Q: What does optPBE-vdW give for BiInS₂ (R-3m) ((0001) plane strained biaxially by +0.8%)?
A: The theoretical band gap is 0.00 eV.

Task: estimate the HSE result for ordered In₀.₄Ga₀.₂Al₀.₄As (I-4m2).
Answer: theoretical band gap 1.39 eV

Task: estimate the HSE result for Ir4Rh4Zn4Al3In (P-42m).
Answer: theoretical band gap 0.00 eV

Task: estimate the optB88-vdW result for PdNb2S6 (C2/m) (at 0.5 GPa).
Answer: theoretical band gap 0.00 eV